Simulation summary

* Sn3Ge2Se10 (space group P-3m1), neutral Ge-on-Se antisite (site 5 of 5), 45-atom cell: OFR2 mean density of states in a window of roughly ±0.4 eV centred on EF 0.283 states/eV per atom
* strontium titanium cobalt oxide Sr4TiCoO8 (space group Cmmm), As atom occupying an O lattice site (As_O) (next to 1 Co), 1 out of 16: B3LYP computed maximum gap around the Fermi energy 1.736 eV, computed energy gap between occupied and unoccupied states 1.736 eV, total magnetic moment per cell 1 μ_B, largest local spin magnetic moment μ_spin 1.794 μ_B
* Ba4GeBr4 (space group C2/m), (110) slab, slab thickness = 13.5 Å: rev-vdW-DF2 electron affinity 2.61 eV
* scandium gallium nitride ScGaN2 (space group C2/m), neutral N vacancy (V_N) (next to 2 Ga and 4 Sc), 32-atom cell, chemical potentials of the pure elements: HSE06 hybrid DFT (remark: doubtful: it includes the strain energy of another functional's geometry) formation energy 3.60 eV
* niobium molybdenum rhenium sulfide NbMo2ReS8 (space group Pmm2): HSE12s+SOC mean density of states in a window of roughly ±0.4 eV centred on EF 0.260 states/eV per atom
* titanium tin platinum sulfide TiSnPtS6 (space group R3): r2SCAN+D3(BJ) enthalpy of formation -0.83 eV atom⁻¹
* Ta-W-Mo compound Ta3W2Mo3 (space group Immm), (010) slab, slab thickness = 11.2 Å: TASK E_vac − EF 4.41 eV
* La2Pd4As3P (space group P-4m2), neutral antisite As on the Pd sublattice (As_Pd) (site 2 of 3), 40-atom cell, chemical potentials of the pure elements: PET-MAD-S 1.6 (machine-learned potential) formation energy 1.77 eV
* Sr3SSe2 (space group Immm), neutral antisite Se on the S sublattice (Se_S), 30-atom cell, chemical potentials of the pure elements: PET-OMat-S (machine-learned potential) formation energy 0.17 eV
* GaAsS3Se (space group P1), neutral As vacancy (V_As), 36-atom supercell: GGA-PBEsol total magnetic moment per cell 1 μ_B, largest local spin magnetic moment μ_spin 0.140 μ_B
* beryllium mercury telluride BeHg2Te3 (space group P3m1), neutral Te vacancy (V_Te) (site 6 of 6), 36-atom cell, chemical potentials of the pure elements: GGA-PBEsol formation energy 1.00 eV
* Hf2VS4Te2 (space group C2/m): MS-PBEl (remark: doubtful: it includes the strain energy of another functional's geometry) enthalpy of formation -1.00 eV atom⁻¹
* hafnium germanide HfGe, (001)-oriented film, thickness ≈ 10 Å, Pb substituted for the outermost Ge: DFT-LDA E_vac − EF 4.25 eV
* A15 niobium-germanium, Gd atom occupying a Nb lattice site (Gd_Nb), 1 out of 24: r2SCAN meta-GGA substitutional energy 1.43 eV
* RaHN (space group I4mm), O atom occupying a N lattice site (O_N), 1 out of 8: rSCAN (remark: doubtful: it includes the strain energy of another functional's geometry) substitutional energy -2.14 eV
* Ti4Pt4Ge3Si (space group R3m), neutral Pt vacancy (V_Pt) (site 3 of 4), 36-atom cell, chemical potentials of the pure elements: r2SCAN meta-GGA formation energy 3.73 eV
* PtPdTe3S, Cu atom occupying a Pt lattice site (Cu_Pt) in a sheet, 1 out of 4: HSE06 hybrid DFT mean density of states in a window of roughly ±0.4 eV centred on EF 0.293 states/eV per atom
* lithium barium silver phosphide LiBa2AgP2 (space group P-6m2), (11-20) slab, slab thickness = 8.9 Å: r2SCAN+D3(BJ)-ATM+SOC computed direct band gap 0.992 eV
* Ca-Co-Sn compound CaCo2Sn2 (space group I4/mmm), (100) slab, slab thickness = 6.3 Å: GGA-PBEsol γ_surf 1.29 J m-2
* sodium calcium lead chloride Na2CaPbCl6 (space group R3), S atom occupying a Cl lattice site (S_Cl) (site 2 of 2), 1 out of 18: SOGGA11 total magnetic moment per cell 1 μ_B, largest local spin magnetic moment μ_spin 0.490 μ_B
* SnGe (space group P63/mmc): OFR2 (remark: doubtful: it includes the strain energy of another functional's geometry) enthalpy of formation 0.03 eV atom⁻¹
* Ni5AsTe2, P atom occupying an As lattice site (P_As) in a sheet, 1 out of 4: GGA-PBEsol substitutional energy -0.80 eV
* TaMn2B4 (space group Immm): GGA-PBEsol mean density of states in a window of roughly ±0.4 eV centred on EF 0.380 states/eV per atom, largest local spin magnetic moment μ_spin 1.832 μ_B
* In3Ga21Te10Br2S12 (space group P3), close pair: r2SCAN+D3(BJ) (remark: doubtful: it includes the strain energy of another functional's geometry) defect pairing energy (negative when pairing is favourable) 0.185 eV